Computed values

At the PBEsol level, coherently strained Ag on Mg(0001) (remark: the same calculation in r2SCAN+rVV10 missed its lab check on wetting) shows a layer 1 addition energy per atom, relative to the equilibrium bulk metal (negative: wets) of 0.14 eV, a formation energy per atom of monolayer 2 relative to the unstrained bulk metal of 0.16 eV, a formation energy per atom of monolayer 3 relative to the unstrained bulk metal of 0.13 eV, an excess surface energy of the monolayer-covered substrate over the bare substrate, bulk-metal reference of 0.26 J m-2, a −E_ads per atom for the first monolayer, relative to free atoms (positive = bound) of 2.95 eV and a burial energy per atom of the first monolayer, below the substrate's top layer of -0.32 eV.
According to rev-vdW-DF2, pseudomorphic Ni on TiN(111) with 1 ML O in place of the next N layer (remark: the same calculation in r2SCAN+rVV10 missed its lab check on wetting; an idealized termination) has a layer 1 addition energy per atom, relative to the equilibrium bulk metal (negative: wets) of 1.75 eV, a formation energy per atom of monolayer 2 relative to the unstrained bulk metal of 0.26 eV, a formation energy per atom of monolayer 3 relative to the unstrained bulk metal of 0.52 eV and an excess surface energy of the monolayer-covered substrate over the bare substrate, bulk-metal reference of 3.63 J m-2.
According to rev-vdW-DF2, coherently strained Ti on Au(100) (remark: the same calculation in r2SCAN+rVV10 missed its lab check on wetting) has a layer 1 addition energy per atom, relative to the equilibrium bulk metal (negative: wets) of 0.23 eV, a formation energy per atom of monolayer 2 relative to the unstrained bulk metal of -0.56 eV, a formation energy per atom of monolayer 3 relative to the unstrained bulk metal of 0.11 eV, an excess surface energy of the monolayer-covered substrate over the bare substrate, bulk-metal reference of 0.43 J m-2, a −E_ads per atom for the first monolayer, relative to free atoms (positive = bound) of 5.16 eV and a burial energy per atom of the first monolayer, below the substrate's top layer of -1.35 eV.
At the r²SCAN+rVV10 level, pseudomorphic Ni on graphene (remark: this method missed its lab check on wetting) shows a layer 1 addition energy per atom, relative to the equilibrium bulk metal (negative: wets) of 1.38 eV, a formation energy per atom of monolayer 2 relative to the unstrained bulk metal of 0.05 eV, a formation energy per atom of monolayer 3 relative to the unstrained bulk metal of -0.01 eV, an excess surface energy of the monolayer-covered substrate over the bare substrate, bulk-metal reference of 4.22 J m-2 and a −E_ads per atom for the first monolayer, relative to free atoms (positive = bound) of 3.47 eV.